Computed values

Calculations on randomly located oxygen interstitial defects (O_i) in cobalt monosilicide [P2_13] (concentration of 12.0 per 100 lattice sites, magnetic moments initialized parallel) with GGA-PBEsol (remark: a cell changed shape, which a film might not allow; not fully relaxed) yield a typical nearest-neighbor distance d(O–O) of 2.80 angstrom, a typical separation of O from its nearest Co neighbour of 1.91 angstrom, a typical separation of O from its nearest Si neighbour of 1.74 angstrom, a typical nearest-neighbor distance d(Co–Co) of 2.60 angstrom, a typical separation of Co from its nearest Si neighbour of 2.25 angstrom and a typical nearest-neighbor distance d(Si–Si) of 2.61 angstrom.